Calculated properties

- amorphous In-Ga-Zn-O (In:Ga:Zn = 2:1:3), H atom (of a hydroxyl; nearest O at 1.006 and 1.62 Å; its O has Zn at 2.12 Å (which has 4 O), In at 2.24 Å (6 O), In at 2.26 Å (5 O)) at interstitial H (charge -1; as a hydroxyl; nearest metals Zn at 2.6 Å, Zn at 2.6 Å, In at 2.6 Å, In at 2.8 Å and In at 2.8 Å): HSE06 on r2SCAN geometries (remark: such values missed their lab check, which had only other elements; a learned potential made the glass; it may ionize in a larger cell; metals trap two of the electrons, and in HSE06 such forms are almost never as stable as charge +1; includes a lasting rearrangement of the glass) ²H quadrupole coupling constant C_Q 0.180 MHz, η (EFG) 0.05
- amorphous indium-zinc oxide (5:1 In:Zn), H atom (neighbours Zn at 1.69 Å (which has 3 O), In at 1.98 Å (5 O); nearest O at 2.57 and 2.60 Å) at interstitial H (charge -1; as H on metal; nearest metals Zn at 1.7 Å, In at 2.0 Å, Zn at 2.5 Å, Zn at 3.2 Å and In at 3.3 Å): HSE06 on r2SCAN geometries (remark: such values missed their lab check, which had only other elements; a learned potential made the glass; usually not the lowest form at this charge) ²H quadrupole coupling constant C_Q 0.038 MHz, η (EFG) 0.82